Calculated properties

r²SCAN run on Mg₂BaO₃ (space group Immm), (101) surface plane, terminated by a half layer of Ba over O, from the bulk band edges finished: electron affinity (EA) = -0.5 eV
r²SCAN run on Li₂Rb₂GeO₄ (space group P1̄), (001) surface plane, terminated by Rb over O, from the bulk band edges finished: electron affinity (EA) = -0.6 eV
r²SCAN run on IrSnCuS₄ (space group Imma), (100) surface plane, terminated by Sn over S, from the bulk band edges finished: electron affinity (EA) = 3.8 eV
r²SCAN run on chalcopyrite AgGaSe2 (space group I-42d), (101) surface, ending in Se over Ga, from the bulk band edges finished: electron affinity (EA) = 4.9 eV
HSE06 run on Ba₄P₂O (space group Cmce), (110) surface plane, terminated by a half layer of O over P, from the bulk band edges finished: electron affinity (EA) = 1.6 eV
HSE06 run on InS (space group I4/mmm), (211) surface plane, terminated by S over In, from the bulk band edges finished: electron affinity (EA) = 4.3 eV
r²SCAN run on monoclinic Cu₂SiS₃, (201) surface plane, terminated by S over Si (out of SiS), S (out of CuS) and Cu, from the bulk band edges finished: electron affinity (EA) = 4.2 eV
r²SCAN run on YP5O14 (space group C2/c), (11-1) surface, ending in O over half a plane of O, 2 O and PO, from the bulk band edges finished: electron affinity (EA) = 3.2 eV
HSE06 run on Al₂Ag₂Se₃S (space group C2), (001) surface plane, terminated by Se over Al, from the bulk band edges finished: electron affinity (EA) = 4.0 eV
HSE06 run on wurtzite-stannite CdCu₂SiSe₄, (110) surface plane, terminated by CdSe over CuSe, from the bulk band edges finished: electron affinity (EA) = 3.8 eV
HSE06 run on GaInN₂ (space group Pmc2₁), (100) surface plane, terminated by GaN over InN, from the bulk band edges finished: electron affinity (EA) = 4.9 eV
HSE06 run on V₂O₅ (space group Pnma), (011) surface plane, terminated by O over V, from the bulk band edges finished: electron affinity (EA) = 6.0 eV [measured: V2O5 (Pmmn): electron affinity = 6.46 eV]
HSE06 run on Ni3Mo2O8(TeO3) (space group C2/m), (110) surface, ending in O over Ni, O (out of MoO2), MoO (out of MoO2), O and O, from the bulk band edges finished: electron affinity (EA) = 3.5 eV
r2SCAN+rVV10 run on Al₄InSb₅ (space group Imm2), (110) surface plane, terminated by a half layer of In over Sb, from the bulk band edges finished: electron affinity (EA) = 3.6 eV
r²SCAN run on Cr₄GaNiSe₈ (space group F4̄3m), (111) surface plane, terminated by Cr over Ni, from the bulk band edges finished: electron affinity (EA) = 3.6 eV
r2SCAN+U+rVV10 run on KMo2O2Cl7 (space group C2/c), (001) surface, ending in Cl over Cl, from the bulk band edges finished: electron affinity (EA) = 5.1 eV
r²SCAN run on V₃CuO₈ (space group P1̄), (001) surface plane, terminated by a half layer of Cu over O, from the bulk band edges finished: electron affinity (EA) = 6.0 eV
HSE06 run on InSb₂S₄F (space group C2/m), (001) surface plane, terminated by SbS over S, from the bulk band edges finished: electron affinity (EA) = 3.7 eV
HSE06 run on monoclinic MoMnSr₂O₆, (001) surface plane, terminated by 2 O over MnMo, from the bulk band edges finished: electron affinity (EA) = 3.6 eV
HSE06 run on Gd₂Ba₂O₅ (space group P4mm), (100) surface plane, terminated by Gd₂O₃ over Ba₂O₂, from the bulk band edges finished: electron affinity (EA) = 0.9 eV
HSE06 run on double perovskite CaSr₂TeO₆, (101̄) surface plane, terminated by O over O, from the bulk band edges finished: electron affinity (EA) = 1.7 eV
HSE06 run on Nb₂Mg₃O₈ (space group C2/m), (111) surface plane, terminated by a half layer of O over a half layer of O and Mg, from the bulk band edges finished: electron affinity (EA) = 3.3 eV
HSE06 run on Ir₂CaP₂ (space group P3₂21), (101̄1) surface plane, terminated by P over Ir, from the bulk band edges finished: electron affinity (EA) = 4.1 eV
r2SCAN+rVV10 run on AgGaTeSe (space group Cc), (110) surface, ending in Se over Ga, from the bulk band edges finished: electron affinity (EA) = 4.8 eV
HSE06 run on tetragonal Ta₂Bi₂SrO₉, (101) surface plane, terminated by a half layer of O over Bi, from the bulk band edges finished: electron affinity (EA) = 3.3 eV [measured: Ta2Bi2SrO9 (Cmc21): electron affinity = 3.4 eV (film, XPS)]
r²SCAN run on K2NaTlO3 (space group P21/c), (001) surface, ending in O over 2 K, from the bulk band edges finished: electron affinity (EA) = 3.1 eV
r²SCAN run on ZnCu₂SiSeS₃ (space group Cm), (001) surface plane, terminated by a half layer of Cu over 2 S, from the bulk band edges finished: electron affinity (EA) = 3.4 eV
HSE06 run on RuMg₂LiH₇ (space group P6₃/mmc), (0001) surface plane, terminated by LiH over 3 H, from the bulk band edges finished: electron affinity (EA) = 1.0 eV
HSE06 run on RuRhSr₂O₆ (space group R3̄), (101̄4) surface plane, terminated by 2 O over Sr₂RhRuO₂, from the bulk band edges finished: electron affinity (EA) = 4.8 eV
r²SCAN run on RbSm3F10 (space group Fm-3m), (111) surface, ending in 3 F over 3 F and RbSm3, from the bulk band edges (remark: 4f levels left out) finished: electron affinity (EA) = 1.2 eV
r²SCAN run on CrMnK₃O₈ (space group R3m), (112̄0) surface plane, terminated by 2 O over K₃MnCrO₄, from the bulk band edges finished: electron affinity (EA) = 5.7 eV
HSE06 run on W₂CoCl₁₀ (space group Cc), (001) surface plane, terminated by 5 Cl over CoW₂, from the bulk band edges finished: electron affinity (EA) = 5.9 eV